Computed values

Q: What does DFT (r2SCAN) give for monoclinic InAl3PAsSb2 (Cm)?
A: The mean interatomic distance between indium and its 4 nearest neighbouring atoms is 2.707 Å and the mean interatomic distance between aluminum and its 4 nearest neighbouring atoms is 2.551 Å.

Q: What does DFT (r2SCAN) give for In3GaP4 (Amm2)?
A: The mean interatomic distance between indium and its 4 nearest neighbouring atoms is 2.548 Å.

Q: What does DFT (r2SCAN) give for monoclinic GaInB2As3Sb (Cm)?
A: The mean interatomic distance between indium and its 4 nearest neighbouring atoms is 2.601 Å and the mean interatomic distance between gallium and its 4 nearest neighbouring atoms is 2.498 Å.

Q: What does hybrid DFT (HSE06) give for monoclinic Ga3In2AgS4Se4 (P2)?
A: The mean interatomic distance between indium and its 4 nearest neighbouring atoms is 2.510 Å and the mean interatomic distance between gallium and its 4 nearest neighbouring atoms is 2.379 Å.

Q: What does r2SCAN+D3(BJ) give for monoclinic ordered In1.5Ga0.5Te5 (Cm)?
A: The mean interatomic distance between indium and its 4 nearest neighbouring atoms is 2.822 Å and the mean interatomic distance between gallium and its 4 nearest neighbouring atoms is 2.675 Å.

Task: estimate the DFT (r2SCAN) result for triclinic GaInAg2Br4I4 (P1).
Answer: mean interatomic distance between indium and its 4 nearest neighbouring atoms 2.640 Å

Q: What does DFT (r2SCAN) give for InGa3N4 (Cm)?
A: The mean interatomic distance between indium and its 4 nearest neighbouring atoms is 2.110 Å and the mean interatomic distance between gallium and its 4 nearest neighbouring atoms is 1.974 Å.

Q: What does DFT (r2SCAN) give for In2B2As3Sb (Cm)?
A: The mean interatomic distance between indium and its 4 nearest neighbouring atoms is 2.653 Å.

Q: What does DFT (r2SCAN) give for monoclinic Al2GaInB2Sb6 (Cm)?
A: The mean interatomic distance between indium and its 4 nearest neighbouring atoms is 2.735 Å and the mean interatomic distance between gallium and its 4 nearest neighbouring atoms is 2.617 Å.

Task: estimate the r2SCAN+D3(BJ) result for monoclinic InSe (C2/m).
Answer: mean interatomic distance between indium and its 4 nearest neighbouring atoms 2.686 Å

Q: What does r2SCAN+D3(BJ) give for monoclinic Ga2In2TeSe2S (Cm)?
A: The mean interatomic distance between indium and its 4 nearest neighbouring atoms is 2.647 Å and the mean interatomic distance between gallium and its 4 nearest neighbouring atoms is 2.520 Å.

Q: What does DFT (r2SCAN) give for monoclinic InAlS2Se (Cc)?
A: The mean interatomic distance between indium and its 4 nearest neighbouring atoms is 2.526 Å and the mean interatomic distance between aluminum and its 4 nearest neighbouring atoms is 2.307 Å.

Q: What does DFT (r2SCAN) give for orthorhombic Bi2In3ScO4 (Amm2)?
A: The mean interatomic distance between indium and its 4 nearest neighbouring atoms is 2.190 Å.

Q: What does DFT (r2SCAN) give for monoclinic In2ZnLi2Se4S (Cm)?
A: The mean interatomic distance between indium and its 4 nearest neighbouring atoms is 2.584 Å.